## a free-standing (111) film of 6 cation layers cut from polar orthorhombic (Pca21) HfO2, polar axis c, with 1 × (OH⁻ added on the positive face and H⁺ added on the negative face), doped with 1 La for Hf and 1 interstitial H per 45 Å² cell, dopants in the middle layers
PBEsol on r²SCAN+rVV10 geometries results
remark: not checked against measurements
solution energy (taking up hexagonal La2O3 and H2O and giving off monoclinic HfO2): 0.469 eV per La